LDA run on CoMoPtRuSi8 (P2/m, #10) (remark: doubtful: the cell and its end members may not have kept one structure) finished: energy relative to the composition-weighted average of Ru2CoPtSi8 and Mo2CoPtSi8 in their P2/m forms = 26.10 meV atom⁻¹